First-principles data

Within DFT-PBEsol, a (001) film of CrB (about 9 Å thick, with W for the outermost Cr) is found to have an average nearest-neighbor distance ⟨d_NN⟩ of 1.961 Å, a z_max − z_min of the atomic positions of 7.397 Å and a d_NN between a substituted site and the rest of the film of 2.185 Å.

A (111)-oriented film of PtFe3 (about 9 Å thick, with Os for the outermost Fe) was studied in DFT-PBE, where its average nearest-neighbor distance ⟨d_NN⟩ equals 2.568 Å, its z_max − z_min of the atomic positions equals 6.837 Å and its d_NN between a substituted site and the rest of the film equals 2.545 Å.

Within DFT-PBEsol, a (001) slab of BiBa2Sb2 (Immm) (15.0 Å film) is found to have an average nearest-neighbor distance ⟨d_NN⟩ of 3.298 Å, a slab thickness between the outermost nuclei of 13.70 Å and a shortest interatomic distance of 3.049 Å.

A (001) slab of AlMg (Fd-3m) (10.6 Å film) was studied in DFT-PBEsol, where its average nearest-neighbor distance ⟨d_NN⟩ equals 2.859 Å, its slab thickness between the outermost nuclei equals 8.584 Å and its shortest interatomic distance equals 2.744 Å.

The (001) surface of rutile VO2 (P42/mnm) (7.0 Å film) was studied in DFT-PBEsol, where its average nearest-neighbor distance ⟨d_NN⟩ equals 1.820 Å, its slab thickness between the outermost nuclei equals 5.595 Å and its shortest interatomic distance equals 1.758 Å.

A (100) slab of AlGa2NP2 (Imm2) (7.3 Å film) was studied in DFT-PBE, where its average nearest-neighbor distance ⟨d_NN⟩ equals 2.127 Å, its slab thickness between the outermost nuclei equals 6.092 Å and its shortest interatomic distance equals 1.864 Å.

The (100) surface of In2GaP3 (Imm2) (8.0 Å film) was studied in DFT (LDA), where its average nearest-neighbor distance ⟨d_NN⟩ equals 2.384 Å, its slab thickness between the outermost nuclei equals 6.537 Å and its shortest interatomic distance equals 2.301 Å.

Within DFT (r2SCAN), a (100) slab of ordered GaP0.4As0.6 (Imm2) (7.9 Å film) is found to have an average nearest-neighbor distance ⟨d_NN⟩ of 2.373 Å, a slab thickness between the outermost nuclei of 6.523 Å and a shortest interatomic distance of 2.322 Å.

A (001) slab of iron monoboride (FeB) (Cmcm) (8.9 Å film) was studied in DFT-PBEsol, where its average nearest-neighbor distance ⟨d_NN⟩ equals 1.934 Å, its slab thickness between the outermost nuclei equals 7.315 Å and its shortest interatomic distance equals 1.782 Å.

The (010) surface of Sc4InN5 (Immm) (9.1 Å film) was studied in DFT-PBE, where its average nearest-neighbor distance ⟨d_NN⟩ equals 2.221 Å, its slab thickness between the outermost nuclei equals 6.925 Å and its shortest interatomic distance equals 2.180 Å.

A (11-20) slab of ordered Mg0.5Zn0.5Se (R3m) (8.2 Å film) was studied in DFT-PBEsol, where its average nearest-neighbor distance ⟨d_NN⟩ equals 2.434 Å, its slab thickness between the outermost nuclei equals 6.719 Å and its shortest interatomic distance equals 2.374 Å.

A (10-10) slab of Ga2InTl3C3 (P-62m) (5.3 Å film) was studied in DFT-PBEsol, where its average nearest-neighbor distance ⟨d_NN⟩ equals 2.256 Å, its slab thickness between the outermost nuclei equals 5.188 Å and its shortest interatomic distance equals 1.939 Å.

Within DFT-PBEsol, the (100) surface of IrCu2Al3 (Cmmm) (6.3 Å film) is found to have an average nearest-neighbor distance ⟨d_NN⟩ of 2.540 Å, a slab thickness between the outermost nuclei of 4.435 Å and a shortest interatomic distance of 2.470 Å.

A free-standing 2D crystal of Ge3H (with Cl for the outermost H) was studied in DFT-PBEsol, where its average nearest-neighbor distance ⟨d_NN⟩ equals 2.303 Å, its z_max − z_min of the atomic positions equals 11.60 Å and its d_NN between a substituted site and the rest of the film equals 2.156 Å.

Within DFT-PBEsol, a (001) slab of yttrium phosphide (YP) (Fm-3m) (16.8 Å film) is found to have an average nearest-neighbor distance ⟨d_NN⟩ of 2.773 Å, a slab thickness between the outermost nuclei of 14.11 Å and a shortest interatomic distance of 2.720 Å.

Within DFT-PBEsol, a (010) slab of NbZrHfN3 (Imm2) (4.5 Å film) is found to have an average nearest-neighbor distance ⟨d_NN⟩ of 2.188 Å, a slab thickness between the outermost nuclei of 2.613 Å and a shortest interatomic distance of 2.121 Å.